Calculated properties

| compound | space group | system | theory | remark | surface energy [J/m2] |
|---|---|---|---|---|---|
| Ni$_4$ZnO$_5$ | Immm | (001) slab, film thickness 14.6 Å | HSE06 hybrid DFT | not the ground state; doubtful: it includes the strain energy of another functional's geometry | 1.92 |
| cobalt(II) tellurite | Pnma | (001) slab, film thickness 7.9 Å | HISS | not the ground state; doubtful: it includes the strain energy of another functional's geometry | 0.58 |
| Sr$_2$Pt$_4$Si$_3$ | I$\bar{4}$m2 | (100) slab, film thickness 8.3 Å | WC | doubtful: it includes the strain energy of another functional's geometry | 1.30 |
| MgCd$_3$SSe$_3$ | Cm | (010) slab, film thickness 4.2 Å | PBEsol+D3(BJ) | doubtful: it includes the strain energy of another functional's geometry | 0.58 |